Compound; Symmetry; System; Method; Remark; Result
NaCrSe₂; R3m; (112̄0)-oriented surface, 3.7 Å slab; r2SCAN+rVV10; doubtful: it includes the strain energy of another functional's geometry; surface formation energy 0.6 J/m²
HfAgZn; -; film with its surfaces parallel to the (112̄0) planes, thickness ≈ 9 Å, Mg substituted for the outermost Ag; r²SCAN; -; electron work function 4.4 eV